First-principles data

HSE06 run on Bi2FeAlO6 (R3) (remark: not the ground state) finished: calculated energy band gap = 3.2 eV
r2SCAN run on delta-Al3Pd2 (P-3m1) finished: N(E) within ~0.2 eV of EF = 0.212 states/eV per atom
MACE-MPA-0 (machine-learned potential) run on CuSc2Al3O8 (P1) (remark: doubtful) finished: bulk elastic modulus = 166 GPa
LDA run on InGaAl2O6 (Cm), +1% biaxial strain in the (001) plane, other dimensions held finished: harmonic mean of the directional hole effective masses = 0.994 m_0, average in-plane normal stress (+ tensile, − compressive) = 2.896 GPa
PBEsol run on willemite-II Si3N4 (I-43d), +2.4% uniaxial strain along [001] (remark: doubtful: the k-points may have missed a band edge, or a crossing of bands) finished: conduction-band effective mass = 0.80 m_0 [measured: Si3N4 (amorphous): electron mass 0.5 m_e (film, approximate value)]
rev-vdW-DF2 run on W2Se3Te (P3m1), at a pressure of 4 GPa finished: harmonic mean of the directional hole effective masses = 0.884 m_0
PBE run on Mg2SnGeO4 (Cm) finished: calculated energy band gap = 1.7 eV
r2SCAN run on Nb2CN (Pmm2), +1% biaxial strain in the (100) plane finished: N(E) within ~0.2 eV of EF = 0.542 states/eV per atom, Fermi-surface average of vF = 3.699 10⁵ m/s, elastic strain energy = 4.815 meV/atom, average in-plane normal stress (+ tensile, − compressive) = 6.691 GPa